DFT results

Compound, Symmetry, Case, Functional, Remark, Result
m-hafnium oxide, -, "nearest-neighbor H_i–Sr_Hf pair, N↑ − N↓ equivalent to 0 μB at q = +1 and 1 μB at q = 0", HISS, one charge is never the lowest (negative U); this method missed its lab check, (+1/0) donor level above the valence band 1.56 eV; (+1/0) donor level below the conduction band 5.02 eV
Cu on B's site in free-standing monolayer h-BN, -, -, dielectric-dependent range-separated hybrid r2SCAN, such values missed their lab check, (0/-1) acceptor level above the valence band 4.11 eV; charge-state transition energy E(0/-1) on the absolute vacuum scale -3.74 eV
substrate-free 1L 2H-MoSe2 containing an intralayer Mo interstitial, -, -, r2SCAN+rVV10+SOC, the same atoms are lower as another defect; such values missed their lab check, (+1/0) donor level above the valence band 0.35 eV; (+1/0) donor level below the conduction band 1.11 eV; charge-state transition energy E(+1/0) on the absolute vacuum scale -5.13 eV; (0/-1) acceptor level above the valence band 1.42 eV; (0/-1) acceptor level below the conduction band 0.04 eV; charge-state transition energy E(0/-1) on the absolute vacuum scale -4.06 eV
HZO, "P2_1, no. 4", "N_i, alloy with ordered site occupancies", r2SCAN with HSE06 band edges, a lower state may be missing; the host's gap may be too narrow, (-1/-3) transition level above the valence band 3.25 eV; (-1/-3) transition level below the conduction band 2.45 eV